Q: What does r2SCAN with HSE06 band edges give for an In atom occupying a Zn lattice site in wurtzite ZnS (P6$_{3}$mc, hexagonal)?
A: The unpaired-electron count n$_{unp}$ at a net charge of +1 is 0.00, the unpaired-electron count n$_{unp}$ at a net charge of 0 is 1 and the unpaired-electron count n$_{unp}$ at a net charge of -1 is 0.00.

Task: estimate the r2SCAN result for Cu$_{7}$Al(110) (Fm-3m, cubic) (top layer half a layer of Cu, then Cu$_{3}$Al).
Answer: E$_{surf}$ 1.80 J/m^2

Q: What does r2SCAN give for Sr$_{2}$LaMg$_{9}$(10-11) (R-3m, rhombohedral) (top layer half a layer of La, then Mg)?
A: The scalar surface stress ½ Tr f (positive if tensile) is 0.4 N/m.

Task: estimate the r2SCAN result for the (10-17) surface of ilmenite-type LiNbO3 (R-3) (ending in O over half a plane of Li, O and Nb2O2, from the bulk band edges).
Answer: ionization energy 7.65 eV

Q: What does HSE06 give for Mg on In's site in AgIn3P2Se2 (P-4m2) (site 2f at 0.5 0.5 0.26)?
A: The trap level E$_{t}$ − E$_{v}$ (0/−) is 0.07 eV and the trap depth E$_{c}$ − E$_{t}$ (0/−) is 0.88 eV.

Q: What does r2SCAN+rVV10 with HSE06 band edges give for a F atom occupying a Se lattice site in Mg$_{3}$TeSe$_{2}$ (Cc, monoclinic) (crystallographic site 4a located at 0.39, 0.25, 0.63)?
A: The trap level E$_{t}$ − E$_{v}$ (+/0) is 2.44 eV, the trap depth E$_{c}$ − E$_{t}$ (+/0) is 0.81 eV, the trap level E$_{t}$ − E$_{v}$ (0/−) is 2.59 eV and the trap depth E$_{c}$ − E$_{t}$ (0/−) is 0.65 eV.

Task: estimate the r2SCAN result for a random substitutional alloy of Al$_{1.25}$Ga$_{0.75}$O$_{3}$ (R-3c, rhombohedral).
Answer: mean atomic volume 8.9 A^3/atom

Q: What does r2SCAN with HSE06 band edges give for an Er atom occupying an Y lattice site in Y$_{2}$SiO$_{5}$ (P2$_{1}$/c, monoclinic) (crystallographic site 4e at (0.03, 0.13, 0.23), synthesis conditions most favoring the defect)?
A: The defect formation energy ΔH$_{D}$,q (q = 0, E$_{F}$ = E$_{V}$) is 0.14 eV.

Task: estimate the HSE06 result for a defect pair of a Ga atom occupying an Al lattice site and a H interstitial defect in θ-Al$_{2}$O$_{3}$.
Answer: trap level E$_{t}$ − E$_{v}$ (+/−) 4.33 eV and trap depth E$_{c}$ − E$_{t}$ (+/−) 2.24 eV

Task: estimate the HSE06 result for the (010) surface of PNF2 (Cmc21) (ending in 2 F over P, from the bulk band edges).
Answer: EA 1.07 eV

Q: What does r2SCAN with HSE06 band edges give for interstitial O in Sr3P6O6N8 (P-3)?
A: The emission linewidth at 300 K for electron capture by the -1 charge state is 0.79 eV.

Q: What does r2SCAN+U give for the (11-1) surface of YMoO4 (C2/c) (ending in half a plane of O over Mo)?
A: The E$_{surf}$ is 1.13 J/m^2.

Task: estimate the HSE06 result for the (0001) surface of GaSiSe (R-3m) (ending in Se over Ga, from the bulk band edges).
Answer: ionization energy 5.34 eV

Q: What does r2SCAN give for BaPd$_{4}$B(100) (Pnma, orthorhombic) (top layer Pd, then PdB)?
A: The scalar surface stress ½ Tr f (positive if tensile) is 1.2 N/m.

Q: What does r2SCAN with HSE06 band edges give for a Sb atom occupying a Ge lattice site in Ca$_{2}$Ge$_{7}$O$_{16}$ (P-4b2, tetragonal) (Wyckoff position 8i (0.07, 0.19, 0.49)) (remark: further charges may be stable)?
A: The trap level E$_{t}$ − E$_{v}$ (+/−) is 3.73 eV and the trap depth E$_{c}$ − E$_{t}$ (+/−) is 1.33 eV.

Task: estimate the r2SCAN result for Ni$_{3}$Si(110) (Pm-3m, cubic) (top layer half a layer of NiSi, then 2 Ni).
Answer: Δz of surface Ni (positive away from the slab center) -0.07 Å and Δz of surface Si (positive away from the slab center) -0.20 Å